formula, case, functional, remark, result
"hydroxylated bixbyite Y2O3(111), with 3.1 bridging OH per nm²", "N atom (in C6H18N3Ti; bonded to 2 C and Ti) of the adsorbed product of the step O-H* + Ti(NMe2)4 → O-Ti(NMe2)3* + HNMe2, coverage 0.52 per nm²", r²SCAN on r²SCAN+rVV10 geometries, the product may have lower forms, Q_Bader of N (ground state) -1.27 e; Bader charge of N with the core hole (hole charge included) -1.19 e; Bader electrons gained by the adsorbate upon core-hole creation (overestimates the charge transfer) 0.20
wurtzite AlN, "Zr_{Al}–Ga_{Al} complex, defect charge of +1", r2SCAN, -, "N Bader charge (one atom, 1.2 Å from the defect center) -2.03 e; N Bader charge (one atom, 2.1 Å from the defect center) -2.20 e; mean QTAIM charge q(N) of 2 atoms 2.5 Å from the centre of the defect -2.21 e; mean QTAIM charge q(N) of 2 atoms 3.2 Å from the centre of the defect -2.20 e; N Bader charge (one atom, 3.4 Å from the defect center) -2.20 e; mean QTAIM charge q(Al) of 2 atoms 3.9 Å from the centre of the defect 2.42 e"
bare monoclinic-phase ZrO2 (-111) substrate, "N atom (bonded to 2 N, and to Zr of the surface) of intact adsorbed benzotriazole, surface concentration Γ = 0.75 nm⁻²", r²SCAN on r²SCAN+rVV10 geometries, -, Q_Bader of N (ground state) -0.12 e
β-Si3N4(10-10) termination carrying 4.5 NH2 + 4.5 NH per nm², "surface N atom (bonded to 2 H and Si, and to Al of the adsorbate; donating an H bond to N; level with the adsorbate-free surface's top heavy atom; one of 2 alike) beside intact adsorbed AlCl3, surface concentration Γ = 0.76 nm⁻²", r²SCAN on r²SCAN+rVV10 geometries, -, Q_Bader of N (ground state) -1.75 e; Bader charge of N with the core hole (hole charge included) -1.51 e